{"compound": "beta1-divanadium hydride", "system": "(001) plane strained biaxially by -3%", "method": "DFT-PBE", "density of states within about 0.2 eV of the Fermi energy [states/eV per atom]": 0.711, "⟨vF⟩ [10⁵ m/s]": 3.598, "strain energy per atom [meV per atom]": 15.88, "average in-plane stress (tensile positive) [GPa]": -8.909}